Simulation summary

compound & symmetry & case & functional & remark & result \\
\hline
NiRu4(010) slab & Immm & d_slab = 3.7 Å & r²SCAN & - & average distance from each atom to its closest neighbor 2.468 Å; geometric slab thickness excluding atomic radii 1.712 Å; minimum nearest-neighbour distance 2.462 Å \\
GeSiC & I-4m2 & Ga_Si center, 1 out of 10 & GGA-PBEsol & - & density of states N(E) averaged over approximately EF ± 0.4 eV 0.123 states/eV per atom \\
PtHf3S4Te4 & P2/m & 2D slab, 2 layers thick & r2SCAN+D3(BJ) & - & work function 4.99 eV \\
PdIrLa2(110) slab & Fm-3m & d_slab = 5.0 Å & rev-vdW-DF2 & doubtful: it includes the strain energy of another functional's geometry & surface energy 0.89 J m⁻² \\
cubic hafnium(IV) nitride & - & Cl_N center, 1 out of 16 & r²SCAN & - & cell length a 6.867 Å \\
lanthanum stannate pyrochlore & - & Br_O center (next to 4 La), 1 out of 28 & TM & doubtful: it includes the strain energy of another functional's geometry & substitution energy 8.30 eV \\
AuPtRh2Mg4 & R-3m & neutral v_Pt center, 32-atom supercell, elemental reference states & vdW-DF-cx & doubtful: it includes the strain energy of another functional's geometry & ΔEf 2.17 eV \\
In2Ga2PSb3 & P3m1 & neutral Ga vacancy (next to 1 P and 3 Sb), 32-atom cell, from the pure elements & GGA-PBEsol & doubtful & ΔEf 2.21 eV \\
Ga6RhSr2 & P-3m1 & - & WC & - & computed electronic band gap 0.00 eV \\
PtAu4Cu5 & P4/mmm & - & EAM (force field) & - & atomic volume 14.1 Å3/atom \\
Nb8Ge & Fmmm & neutral Ge-on-Nb antisite (next to 2 Ge and 12 Nb), 36-atom cell, Ge-rich & r2SCAN+SOC & doubtful: it includes the strain energy of another functional's geometry & ΔEf -1.09 eV \\
AlZn & P4/mmm & - & LDA & - & density of states N(E) averaged over approximately EF ± 0.2 eV 0.313 states/eV per atom; average vF 15.61 10⁵ m/s \\
Cd2Li2RbCsTe4 & C222 & - & LDA & - & enthalpy of formation -0.89 eV atom⁻¹ \\
Fe8Ta3Mg & P3m1 & neutral Mg_Ta center (next to 12 Fe, 1 Mg and 3 Ta), 36-atom supercell & TASK & - & density of states N(E) averaged over approximately EF ± 0.4 eV 0.531 states/eV per atom; near-EF spin polarization -2.25 %; net spin magnetisation per cell 45.87 Bohr magnetons; largest on-site spin moment 2.410 Bohr magnetons \\
Y2MgSe3 & - & (001) surface slab, thickness t ≈ 9 Å (ordered-cell indices), Sc substitution at the outermost Y sites & r²SCAN & - & density of states N(E) averaged over approximately EF ± 0.2 eV 0.585 states/eV per atom \\
Hf4RhZn & P4/mmm & - & rev-vdW-DF2 & - & density of states N(E) averaged over approximately EF ± 0.4 eV 0.640 states/eV per atom \\
Pt2Ni & I41/amd & - & MS-B86bl & - & computed electronic band gap 0.00 eV \\
Ca2SrBa3 & P4/mmm & - & WC & - & density of states N(E) averaged over approximately EF ± 0.2 eV 1.374 states/eV per atom; C12 11.41 GPa; C13 11.47 GPa \\
ordered ZrS0.4Se1.6 & P-1 & Sb_S center, 1 out of 4 & rVV10 & - & substitution energy 2.89 eV \\
ZrTa2Al4 & I4/mmm & (101) surface, 12.6 Å film & LDA & - & density of states N(E) averaged over approximately EF ± 0.2 eV 0.594 states/eV per atom \\
IrNb8(001) slab & Fmmm & d_slab = 13.7 Å & LDA & - & work function 4.32 eV \\
TaLi7O6 & R3 & - & r²SCAN & - & cell length a 5.510 Å; lattice constant c 14.58 Å \\
Zn2Ni4Ti3Hf3 & I4/mmm & - & GGA-PBEsol & doubtful: the cell and its end members may not have kept one structure & formation energy referenced to the P4/mmm phases of Ti3Ni2Zn and Hf3Ni2Zn 14.18 meV atom⁻¹ \\
FeRuP4 & P2/m & - & r²SCAN & - & conduction-band effective mass 1.11 m_e \\
zircon gadolinium vanadate(100) slab & - & d_slab = 10.8 Å & HSE & - & E_vac − E_VBM 8.28 eV \\
Ag2HgGeS3Te & Cm & (010) surface, 12.0 Å film & WC & - & E_vac − E_VBM 5.64 eV \\
Fe4TaHf3 & P4/mmm & neutral v_Hf center (site 1 of 2), 32-atom supercell & r²SCAN & - & density of states N(E) averaged over approximately EF ± 0.4 eV 0.708 states/eV per atom; near-EF spin polarization -0.38 %; net spin magnetisation per cell 14.54 Bohr magnetons; largest on-site spin moment 2.024 Bohr magnetons \\
PdPt2Te4Se2 & Cm & - & HSE06+D3(BJ) & - & computed electronic band gap 0.00 eV \\
Cu3Au-type Ir3Ta & - & - & r²SCAN & - & bulk modulus K 352 GPa \\
Al2B4N5As & Cm & Si_Al center (site 1 of 2), 1 out of 8 & r²SCAN & - & computed gap between the highest occupied and lowest unoccupied levels 0.000 eV \\
Zn2AgSc(110) slab & F-43m & d_slab = 4.5 Å & HSE & doubtful & density of states N(E) averaged over approximately EF ± 0.2 eV 0.366 states/eV per atom \\
NbW3C4 & Fmm2 & - & PET-OMat-S (machine-learned potential) & - & shear sound speed (polycrystalline) 4.216 km/s; θD from the mean sound velocity 627.9 K \\